First-principles data

r2SCAN run on BaCdF4 (#63), keeping the BaMgF4 lattice finished: mean nearest-neighbor separation = 2.210 Å, ⟨d⟩ from the Cd site to its 6 NNs = 2.147 Å
r2SCAN run on LaPd2Ga (#166), keeping the LaNi2Ga lattice finished: mean nearest-neighbor separation = 2.620 Å, ⟨d⟩ from the Pd site to its 10 NNs = 2.787 Å
r2SCAN run on Zr2Cd3 (P4/nmm), on the lattice of Zr2Au3 finished: mean nearest-neighbor separation = 2.919 Å, Cd-site bond distance averaged over the first neighbor shell = 3.024 Å
r2SCAN run on TaAs (#109), [001] axis strained by +1.5%, remaining dimensions unchanged finished: mean nearest-neighbor separation = 2.626 Å, minimum first-shell distance around Ta = 2.626 Å, d_max from Ta to its first coordination shell = 2.627 Å
r2SCAN run on Ir3CuAl4 (#123), keeping the Co3CuAl4 lattice finished: mean nearest-neighbor separation = 2.466 Å, ⟨d⟩ from the Ir site to its 8 NNs = 2.492 Å
HSE06+D3 run on GaBrCl2 (#1), keeping the InBrCl2 lattice finished: mean nearest-neighbor separation = 2.449 Å, ⟨d⟩ from the Ga site to its 6 NNs = 2.477 Å
r2SCAN run on NbVMn2 (#225), keeping the NbVMo2 lattice (remark: doubtful) finished: mean nearest-neighbor separation = 2.723 Å, ⟨d⟩ from the Mn site to its 8 NNs = 2.723 Å
HSE06 run on Ba2LaRuO6 (#148), [0001] axis strained by +2%, remaining dimensions unchanged (remark: not the ground state) finished: mean nearest-neighbor separation = 2.164 Å, minimum first-shell distance around La = 2.366 Å, d_max from La to its first coordination shell = 2.366 Å